Computed values

Ni5Ag4 (I4/mmm); OFR2; net moment 0.28 μB per atom
Co₂Ga₂IrMn₂Pd (P-4m2), under an applied pressure of 8 GPa; LDA; net moment 1.10 μB per atom
Li₂MnSe₄Si (I-4); mBEEF; net moment 0.00 μB per atom
CuNpOP (P4/nmm), under uniaxial strain of +1.6% in the [001] direction; r²SCAN; net moment 0.78 μB per atom
Co₃Cr (Pmmm); TM (remark: doubtful); net moment 0.59 μB per atom
FeGeMn (Pmmn), (001)-plane biaxial strain: +0.8%; PBEsol; net moment 1.59 μB per atom
Fe₃IrPt₂Rh₂ (Fmmm); PBEsol; net moment 1.29 μB per atom
Ca2Ti2As2OCl2 (I4/mmm), +1.5% biaxial strain in the (001) plane; HSE06; net moment 0.22 μB per atom
Co₃FeMnNi₃ (P4mm); PBEsol; net moment 1.35 μB per atom
InNi₂U₂ (P4/mbm), (001)-plane biaxial strain: +0.8%; PBEsol; net moment 0.44 μB per atom
ErPt₂Zn₃ (P6/mmm); PBEsol; net moment 0.40 μB per atom
Co2Pt5Ni5 (C2/m); PBEsol; net moment 0.72 μB per atom
VPd3 (Pm-3m); BEEF-vdW; net moment 0.34 μB per atom
BFeNi₂ (Pnma); LDA; net moment 0.66 μB per atom
Cd₂Mn₂SSe₃ (P1); CAM-B3LYP; net moment 0.00 μB per atom
RbCrSe2O8 (P-3); TASK; net moment 0.25 μB per atom
FeGaI₆ (Cm), under an applied pressure of 2 GPa; r2SCAN+D3(BJ); net moment 0.62 μB per atom
Ir₂MnSn₄ (R-3m); PBEsol (remark: not the ground state); net moment 0.48 μB per atom
AlCoPtTi (F-43m); LDA; net moment 0.22 μB per atom
LaCuF6 (R-3); MVS; net moment 0.25 μB per atom
FeGe₂MnZr (I-4m2), (110)-plane biaxial strain: +3%; MVS; net moment 1.12 μB per atom
Fe₃MnPt (I4mm); TASK; net moment 2.52 μB per atom
S₂Se₄V₂W (P3m1); r2SCAN+D3(BJ); net moment 0.22 μB per atom
HfTe₈VZr₂ (P2/m); TM; net moment 0.12 μB per atom